DFT results

We ran DD-PBE0 on substitutional N on the O site in amorphous In-Ga-O (In:Ga = 1:5) (at an O site originally bonded to Ga at 1.83 Å, Ga at 1.95 Å, Ga at 1.95 Å) (remark: a learned potential made the glass; not checked against measurements, and a related check on crystals missed; one site in one model) and found that its energy of the oxygen vacancy filling reaction with half a molecule of N2 (defect charge 0 unfilled and -1 filled, Fermi level at the conduction band minimum, negative if favoured) is -0.77 eV and its energy of the oxygen vacancy filling reaction with half a molecule of N2 (defect charge +2 unfilled and -1 filled, Fermi level at the conduction band minimum, negative if favoured) is -1.69 eV.
We ran DFT (r2SCAN) on a nearest-neighbor H(i)–H(i) pair in Si (charge 0, nearly D2d symmetry, local vibrational mode: the 3rd highest of 4, mainly a rattling of the whole H2 molecule) and found that its ω_harm is 722 1/cm and its harmonic mode frequency ω (64-site supercell, Brillouin zone sampled at one point) is 739 1/cm.
We ran r2SCAN-D4//ωB97X-D3(BJ) on the gas-phase dissociative electron attachment e⁻ + GaMe3(SMe2) → GaMe2(SMe2) + CH3⁻ (remark: not checked against measurements) and found that its reaction threshold energy from thermochemistry at 0 K is 3.11 eV.
When O_i in an a-Al2O3 stack with TiN(001) electrodes on both sides (2.0 Å from the electrode's outer plane at interface 2, 8.6×10¹³ per cm²) is calculated with DFT (r2SCAN) (remark: one site in one model), the number of electrons transferred from the defect to the electrode (Bader) is -1.23, the shortest interatomic distance from the O atom to a bonded neighbor, Al is 1.81 Å and the Bader charge on O is -1.50 e.
We ran HSE06 on r2SCAN geometries on an O atom (bonded to 1 Ga and 2 Zn; 3.58 Å from the defect) at an O vacancy (charge +2; the missing O was bonded to 2 Ga and 1 Zn; nearest metals Ga at 1.9 Å, Ga at 2.0 Å, Zn at 2.2 Å, Zn at 3.1 Å and Ga at 3.2 Å) in a-Ga-Zn-O (cation ratio Ga:Zn = 1:1) (remark: such values missed their lab check; a learned potential made the glass) and found that its ¹⁷O C_Q is 4.49 MHz.
We ran RPBE on diffusion of the Al vacancy along the metastable form of the Σ5 (310)[001] symmetric tilt grain boundary in θ-CuAl2 (remark: not checked against measurements; metastable, as the host can rebuild around the defect) and found that its ΔEm ([001]) is 0.48 eV, its ΔEm ([1-30]) is 0.79 eV, its lowest activation energy for migration along the boundary minus that in the bulk is -0.04 eV and its migration barrier in the easiest direction minus the bulk's, plus the segregation energy is -0.97 eV.
When the reaction [C5H9O2]* + MoCl5 → Cl* + [C5H9O2]MoCl4 at a full inhibitor layer of pivalic acid (bound by tBuCOOH + OH* → C5H9O2* + H2O; 2.8 per nm²) on OH-terminated amorphous SiO2 (4.1 OH nm⁻²) (1.45 nm² cell) is calculated with r2SCAN+rVV10 (remark: not checked against measurements; one patch of a glass that a learned potential made; the slab has a lower form), the reaction energy to the adsorbed products, relative to the separated reactants is -0.83 eV and the overall reaction energy, separated reactants to separated products is -0.17 eV.
When gaseous Cu(NMe2)2 (name: bis(dimethylamido)copper) is calculated with r2SCAN-D4//ωB97X-D3(BJ) (remark: not checked against measurements; the double hybrid and the other functionals disagree; a ground state's spin is unsure), the AIE is 6.52 eV.
We ran HSE06-D3(BJ)//r2SCAN+rVV10 on the etch step (*N)2(*NH)SnF + HF(g) + H2O(g) → (*N)2SnF2···*NH2 + H2O(g) (HF adding across the Sn-N back bond (to *NH), with H2O as the proton's relay; Sn in place of the reacting Si atom) on β-Si3N4(0001) with surface group densities of 6.0 nm⁻² for NH2 and 6.0 nm⁻² for NH (1.50 nm² cell) and found that its computed Eg of the thin slab before reaction, surface states included is 4.31 eV, its highest occupied orbital energy of the initial slab on the absolute vacuum scale is -5.14 eV, its slab LUMO energy vs. vacuum before the reaction step is -0.82 eV, its computed thin-slab bandgap (transition state, surface states included) is 4.43 eV, its computed post-step slab gap (thin slab, incl. surface states, free of gaseous products) is 4.42 eV and its E_HOMO of the reacted slab (E_vac = 0, any gas product removed) is -5.31 eV.
When wurtzite-type AlN with strontium substituted on 4.17% and titanium on 4.17% of the cation sites (stress-free, one quasi-random Al44Sr2Ti2N48 cell, single domain) is calculated with DFT (LDA) (remark: the same calculation in r2SCAN+rVV10 missed its lab check), the 33 component of the piezoelectric strain tensor d is 7.8 pm/V, the 31 component of the piezoelectric strain tensor d is -3.0 pm/V, the 15 component of the piezoelectric strain tensor d is -3.7 pm/V and the effective piezoelectric coefficient d33,f of a clamped film along c is 5.54 pm/V.
We ran DD-RSH-CAM on the Ir(In) defect in cubic In2O3 (on the 8a site with 6 O neighbours at a mean 2.18 Å) (remark: a lower state may be missing) and found that its zero-phonon energy for electron capture at a centre of charge +2 is 1.87 eV, its Franck–Condon relaxation energy on electron trapping by the +2 charge state is 0.85 eV, its average phonon energy for electron capture in charge state +2 is 72 meV, its lower bound on the Huang–Rhys factor S for electron capture in charge state +2 is 11.8, its classical barrier height Eb for radiationless electron capture at defect charge +2 is 0.31 eV and its free-to-bound emission peak (radiative electron capture, initial q = +2) is 1.02 eV.
When the Ir(Si) defect in 4H-SiC (4H polytype, hexagonal (h) Si site, charge +1, no free-carrier scattering, 1e20 defects/cm³, averaged over directions) is calculated with PBEsol (partly with r2SCAN force constants) + T-matrix and Boltzmann transport (remark: the same calculation in r2SCAN missed its lab check on dopants that give free carriers; the defect's scattering is probably a little low; from a small supercell, whose images affect the defect strongly; the force constants are rough), the relative reduction in κph (300 K) is 69 % and the additional thermal resistivity at 300 K is 5.3 m K/kW.
We ran PW6B95-D3(BJ)//ωB97X-D3(BJ) on the gas-phase reaction SiCl(CH3)3 + Si(OH)(NH2)3 → Si(CH3)3(OSi(NH2)3) + HCl (second reactant: a molecular model of a silanol on nitride; surface modeled: silicon nitride) (remark: not checked against measurements) and found that its H(TS) − H(separated reactants) at 298 K on the singlet (S = 0) surface is 86.4 kJ/mol.
We ran PBEsol on HSE06 geometries on a nearest-neighbor F(i)–F(i) pair in indium gallium zinc oxide InGaZnO4 (P2/m, monoclinic) (Ga and Zn ordered in rows, charge -1, spin 1/2, about Cs symmetry, nucleus: Ga with 1 F at 1.89 Å and 5 O at 1.91 to 2.11 Å, 1.91 Å from the atom with the most spin, mean of 2 alike) (remark: this charge is never the stable one; the isotropic part lacks core polarization) and found that its Fermi contact term for ⁶⁹Ga is -66.9 MHz and its anisotropic part (A∥ − a_iso)/2 of the ⁶⁹Ga hyperfine interaction is -0.32 MHz.
When Rh is calculated with RPBE, the lattice constant a is 3.8538 Å. Measurements on Rh (Fm-3m) find a = 3.803 Å (296 K, X-ray diffraction).
We ran RPBE on rescaled PBEsol geometries on the ledge along [1-10] on the (110)-oriented surface of NiAl intermetallic (Pm-3m, cubic) (unreconstructed, one layer high, from the vicinal (4 4 -1) surface with terraces 11.4 Å wide, lowest-energy edge termination in PBEsol at midway chemical potentials, whose least coordinated atom is Al with 7 neighbours, with 0.5 more Al atoms per period than the crystal and its terraces would have) (remark: the same calculation in r2SCAN+rVV10 missed its lab check) and found that its formation energy per step period at the center of the chemical potential range bounded by the pure elements is 468 meV, its step formation energy β per unit length (chemical potentials halfway between the elemental limits) is 113.5 meV/Å, its E_step per period (Ni-rich, μ_Ni = μ of pure Ni) is 790 meV and its E_step per period (Al-rich, μ_Al = μ of pure Al) is 146 meV.